Li5PS4Cl2 (Amm2, No. 38), ε_biax = -0.5% in the (001) plane
functional: GLLB-SC
hole mass (harmonic mean over directions): 1.558 m_e

cubic SnHfO3
functional: GGA-PBE
hole mass (harmonic mean over directions): 0.381 m_e